First-principles data

## gas-phase dissociative electron attachment e⁻ + MoMeF2 → MoMeF⁻ + F
B2GP-PLYP-D3(BJ)//ωB97X-D3(BJ) results
remark: not checked against measurements; a ground state's spin is unsure
thermochemical onset at 0 K: 4.49 eV

## SiMe3F adsorbed on hydroxylated monoclinic ZrO2(-111), with 4.5 bridging OH per nm², coverage 0.75 per nm², reacted: split into SiC3H9 (on O) and F (on Zr), 1 Si-F bond opened
RPBE-D3//r2SCAN+rVV10 results
remark: not checked against measurements; other products may be lower
ΔE_ads, reactive, from the gas phase (exothermic < 0): -1.19 eV

## single Co-for-Ir substitution in the uppermost atomic plane of Ir(100)
rev-vdW-DF2 results
remark: the real surface reconstructs, unlike this one
z(Co) − z(top atoms of clean surface): -0.08 Å
distance of Co from the ideal lattice position: 0.08 Å
minimum Co–Ir interatomic distance: 2.58 Å
atoms-in-molecules (AIM) charge of cobalt: 0.36 e
change in the slab's magnetic moment: 1.3 μB
maximum host-atom displacement: 0.02 Å

## B + As system (two neutral atoms in free space), lowest-energy electronic solution found, vs. two non-interacting atoms
scalar-relativistic LDA results
remark: not checked against measurements
E_int at R = 0.1 Å: 11464.2 eV
E_int at R = 0.125 Å: 7935.8 eV
E_int at R = 0.15 Å: 5728.8 eV
E_int at R = 0.2 Å: 3253.5 eV
E_int at R = 0.25 Å: 2028.6 eV
E_int at R = 0.3 Å: 1364.7 eV

## Al/Sc-terminated Al₃Sc(111) with one Sc atom 2.6 Å below the surface replaced by P, structural relaxation displaces phosphorus from the site
BEEF-vdW on rescaled rev-vdW-DF2 geometries results
remark: the same calculation in rev-vdW-DF2 missed its lab check on pure metals
ΔE for host + PH₃(g) → host with P in place of one Sc + 3/2 H₂(g) + Sc(s): 2.01 eV
segregation energy relative to the equivalent site 4.9 Å below the surface (negative if this site is favored): -0.58 eV

## freestanding (001)-oriented monoclinic HfO₂ (P21/c) thin film with a thickness of 6 cation layers, each surface carrying 1 added NH₃ per 26 Å²
HSE06 on r2SCAN+rVV10 geometries results
remark: not checked against measurements; sensitive to the arrangement of H
abs. face-to-face vacuum-level offset: 0.19 eV
ionisation energy change ΔIE from the bare film (bulk band-edge reference, two-face average): -1.37 eV

## the reaction Ru(dmbd)(CO)3* → Ru(CO)3* + dmbd* on Ru(0001) precovered with 10.1 H per nm², 1.59 nm² cell, dmbd: 2,3-dimethylbutadiene
harmonic transition-state theory on RPBE//rev-vdW-DF2 results
remark: the search may have missed a lower arrangement of the layer; a lower path may have been missed; only an estimate, as no saddle converged; may be too fast, as any rise to the separated fragments isn't counted
log10 of the forward rate constant in s⁻¹ at 200 °C: 10.8
log10 of the forward rate constant in s⁻¹ at 300 °C: 11.4
log10 of the forward rate constant in s⁻¹ at 400 °C: 11.9
log10 of the unblocked reaction probability per gas-surface encounter at 300 °C (no blocking by the layer): -6.5

## amorphous In-Ga-Zn oxide (In:Ga:Zn = 3:1:2), O vacancy (charge +1; the missing O was bonded to 1 In, 1 Ga and 2 Zn; nearest metals Zn at 2.1 Å, Zn at 2.1 Å, In at 2.5 Å, Ga at 2.9 Å and Ga at 3.2 Å)
r²SCAN results
remark: not checked against measurements; a learned potential made the glass; it may ionize in a larger cell; this form is never the stable one in HSE06
square root of the second central moment of the full EPR spectrum due to In, Ga and H hyperfine interactions: 44.5 mT
standard deviation of the full EPR spectrum due to In, Ga and H hyperfine splittings excluding the largest-contributing nucleus: 37.8 mT
spin-density participation ratio normalised to a cell of about 170 atoms: 0.093

## molybdenum disilicide (I4/mmm), free-standing 1.78 nm thick (101) film, 18-atomic-layer slab, Si-terminated on both sides, unrelaxed spacing of 0.99 Å to the subsurface Mo layer
RPBE on rescaled r2SCAN geometries results
remark: not checked against measurements
per-atom excess energy E_exc vs. bulk (0 K): 0.194 eV per atom
energy relative to bulk, normalised to the nominal surface area (T = 0 K): 2.04 J/m²

## layer of Ti adatoms on the (100) surface of TiN with mixed N-Ti termination, surface cell area 1.07 nm²
rev-vdW-DF2 results
remark: the program warned about an electronic state
work function Φ at 14.9 nm⁻²: 3.95 eV
Bader net charge per adsorbed species (mean) at 14.9/nm²: 0.23 e

## complex formed between CoCl₂ and SiH₃ prior to the gas-phase abstraction yielding CoCl and SiH₃Cl, 2S+1 = 3
PW6B95-D3(BJ)//ωB97X-D3(BJ) results
remark: not checked against measurements
ΔH(298 K) relative to separated reactants: -137.2 kJ mol⁻¹

## self-diffusion along the Σ9 (221) symmetric [11̄0] tilt boundary of an fcc Al bicrystal
RPBE results
remark: the same calculation in r2SCAN missed its lab check
Al vacancy migration energy along [11̄0]: 0.25 eV
Al vacancy migration energy along [114̄]: 0.25 eV
E_m of the Al self-interstitial along [11̄0]: 0.22 eV
E_m of the Al self-interstitial along [114̄]: 0.31 eV

## a-Ga-Zn-O (Ga:Zn = 5:1) containing an O_i defect, at a site where it rests at charge 0 as a peroxide ion, with O bonded to Ga at 1.90 Å, Ga at 2.23 Å, Zn at 2.36 Å, and O bonded to Ga at 1.96 Å, Ga at 2.08 Å
HSE results
remark: a learned potential made the glass; not checked against measurements, and a related check on crystals missed; one site in one model
transition level (0/−2) above E_v: 1.81 eV

## an isolated pair of neutral W and Pb atoms, lowest electronic state found, head-on collision, by centre-of-mass energy
scalar-relativistic LDA results
remark: not checked against measurements
distance of closest approach r_0 at E = 300 eV: 1.030 Å
distance of closest approach r_0 at E = 1000 eV: 0.784 Å
distance of closest approach r_0 at E = 3000 eV: 0.592 Å

## interstitial H at the metastable form of the coincidence interface of C54 TiSi2(001) with N-terminated wurtzite AlN(000-1), solute coverage of one atom per 0.79 nm², surface unit cells matched 4:9, relative rotation 0.1°, 2.5% and 1.9% strain on AlN, a < b < c setting
GGA-PBEsol results
remark: the same calculation in r2SCAN missed its lab check; an idealized interface, with no sites tried inside the AlN; the clean interface may be only metastable; the conductor would break within itself first; includes a transfer of charge that parted faces wouldn't have
ΔW_sep per solute atom (Rice-Wang), solute on the AlN fracture surface, negative for embrittlement: -2.12 eV

## HCOOH(ads) on PhEt/Mo(110) (PhEt coverage 1.7 nm⁻²), 1.75 nm² cell, PhEt: ethylbenzene
rev-vdW-DF2 results
remark: this method missed its lab check on clean surfaces; the search may have missed a lower arrangement of the layer; the clean surface's cell may differ in width
coverage-induced change in adsorption energy from the clean surface (positive if weaker): -0.02 eV

## pristine Cu(111), reaction [C2H3O2]* + Ru(dmbd)(CO)3 → [C2H3O2]Ru(dmbd)(CO)2* + CO (Ru(dmbd)(CO)3 = tricarbonyl(2,3-dimethylbutadiene)ruthenium) at a full inhibitor layer of acetic acid (bound by AcOH → C2H3O2* + ½ H2; 6.7 per nm²), less one molecule per cell,, 1.48 nm² supercell
rev-vdW-DF2//r2SCAN+rVV10 results
remark: not checked against measurements; an unconfirmed saddle
transition-state level, with the zero of energy at the separated reactants: 1.50 eV
activation barrier from the adsorbed state: 1.99 eV

## Mo₃Al (Pm3̄n)
RPBE on rescaled r2SCAN geometries results
remark: not checked against measurements
area-normalized bulk ballistic conductance G_bal/A along [101̄] at 300 K: 0.489 ×10¹⁵ S/m²

## anatase (titanium dioxide), point defect Nb_Ti, each chemical potential set to the energy per atom of the pure element
rev-vdW-DF2 with HSE06 band edges results
remark: not checked against measurements
E_form (E_F at midgap): -0.11 eV
stable charge state q at midgap E_F: 1 e

## one Cd atom on free-standing pristine monolayer InSe, where it lands, in a periodic sheet of 64 atoms
r2SCAN+rVV10 results
E_HOMO − E_vac (atom side): -5.48 eV
lowest unoccupied level relative to vacuum on the atom side: -4.15 eV

## the reaction Mo((CH3)3CN)2(N(CH3)2)(NH)* → Mo((CH3)3CN)2(N(CH3)2)N* + H* on Mo/N-terminated β-Mo2N(001)
rev-vdW-DF2 results
N–H distance in the transition state, breaking bond: 1.46 Å
ν_imag of the transition state (magnitude, slab frozen): 1408 1/cm
net charge on the adsorbate at the saddle point (Bader partitioning): -1.75 e
zero-point energy correction to the forward activation energy: -0.17 eV

## gas-phase DEA reaction ScCl₂Br + e⁻ → ScClBr + Cl⁻
CCSD(T)//ωB97X-D3(BJ) results
remark: not checked against measurements
thermochemical onset at 0 K: 1.88 eV

## amorphous SiO_x network with stoichiometry x = 1.5 (represented by Si₄₄O₆₆), reaction Si-Si + HF → Si-F + H-Si of one molecule with one Si-Si bond, representative site, bond length 2.32 Å, first shell of attacked Si: 3 O + 1 Si, first shell of leaving Si: 2 O + 2 Si at 97°, 109°, 130° to the bond
r2SCAN on r2SCAN+rVV10 geometries results
remark: the same calculation in r2SCAN+rVV10 missed its lab check on reaction energies; the glass is a bond-switching model
Δ_rE relative to the infinitely separated molecule and glass, negative if exoergic: -0.48 eV

## [MoO₂(OH)₂(H₂O)](aq) + C₂H₄O₂ ⇌ [MoO₂(C₂H₃O₂)(OH)(H₂O)₂](aq), ligand, in any protonation state: acetate
r2SCAN-D4/SMD//B3LYP-D4 with no outer waters results
remark: not checked against measurements, and ωB97M-V/SMD's mean absolute error on binding constants is 8.1 log units
decadic logarithm of K_eq at 25 °C: -1.1